Calculated properties

Within DD-r2SCAN, vacancy-assisted diffusion of substitutional N on O sites in θ-aluminum oxide (space group C2/m, monoclinic) (path: the lowest for long-range travel along one line, charge -1) (remark: a rival form or path lies close; not checked against measurements) is found to have a migration volume (positive if pressure raises the barrier) of 1.8 Å3, a slope of migration energy vs. tensile biaxial strain in the (001) plane of -23 meV/% and a change in migration barrier per unit tensile strain, uniaxial stress along [100] of 64 meV/%.